First-principles data

| Formula | Space group | Theory | Remark | Result |
|---|---|---|---|---|
| C4H16I4N2O2Sn | P21/c | r2SCAN+rVV10 | - | principal EFG component V$_{zz}$ at the N site 1.46 ×10²¹ V/m²; EFG asymmetry (N) 0.70; N quadrupolar coupling constant C$_Q$ (absolute value) 0.722 MHz; highest zero-field quadrupole resonance frequency of the N nuclei 0.667 MHz; principal EFG component V$_{zz}$ at the Sn site -5.13 ×10²¹ V/m²; EFG asymmetry (Sn) 0.15 |
| Na2CaGe6O14 | C2 | r2SCAN+SOC | - | spin splitting ΔE$_{VB}$ 0.00 meV; conduction-band spin splitting 0.00 meV |
| Li3In3RhO8 | R-3m | r²SCAN | - | net spin moment 0.07 μ_B/atom |
| Tl$_4$AgZn$_3$F$_{12}$ (thallium silver zinc fluoride) | Im$\bar{3}$m, cubic | HSE | - | theoretical band-gap energy 1.44 eV |
| TlPm(SeO$_4$)$_2$ | C2/m, monoclinic | HSE | 4f levels left out | theoretical lowest direct bandgap 5.66 eV; theoretical electronic band gap E$_g$ with SOC included 5.39 eV; theoretical min. direct gap (incl. SOC) 5.62 eV |
| AgBiOSe | P4/nmm, tetragonal | r2SCAN shifted to the HSE06 gap | - | long-wavelength limit of the optical refractive index n$_∞$ 3.19; ε$_{inf}$ 10.2; real part of the complex refractive index at 589 nm 3.86; zero-frequency electronic birefringence Δn(0) 0.119; Δn(589 nm) 0.276; direct optical absorption onset E$_{onset}$ at 1 μm⁻¹ 1.42 eV |
| Sr$_2$BiSnSe$_5$ (strontium bismuth tin selenide) | Cmc2$_1$, orthorhombic | r2SCAN+rVV10 | - | average net Bader charge per Sr atom 1.55 e; average net Bader charge per Bi atom 1.08 e; average net Bader charge per Sn atom 1.03 e; average net Bader charge per Se atom -1.04 e |
| TiNbGe (titanium niobium germanide) | I4/mmm, tetragonal | r²SCAN | - | average atomic basin volume of titanium from Bader analysis 11.7 Å³; average atomic basin volume of niobium from Bader analysis 16.1 Å³; average atomic basin volume of germanium from Bader analysis 23.1 Å³ |
| intermetallic LiCuZn$_6$ | Pmm2, orthorhombic | r²SCAN | - | unscreened free-carrier plasma energy ħω_p 7.89 eV; minimum Drude plasma frequency over polarization directions 7.71 eV; lowest bulk plasmon energy 12.13 eV; solar-weighted absorptance of an optically thick sample 25 %; VLT (10 nm film) 13 %; spectral extent of optical hyperbolicity 0.00 eV |
| intermetallic Ni$_5$Rh$_2$Pt$_2$ | C2/m, monoclinic | r²SCAN | - | N_3d(E$_F$) of Ni in states/(eV·Ni atom) 1.03; N_4d(E$_F$) of Rh in states/(eV·Rh atom) 0.86; N_5d(E$_F$) of Pt in states/(eV·Pt atom) 0.51 |
| Ba3Co3(TeO6)(PO4)2 | P321 | HSE | - | theoretical lowest direct bandgap 4.25 eV; theoretical electronic band gap E$_g$ with SOC included 4.21 eV |
| In2GaTiBr6 | P-1 | r2SCAN+U+rVV10 shifted to the HSE06 gap | - | refractive index at 589 nm for light polarized at 25° to a 2.36; RI at 589 nm (vibration direction 53° from b) 2.43; RI at 589 nm (vibration direction 52° from b) 2.49 |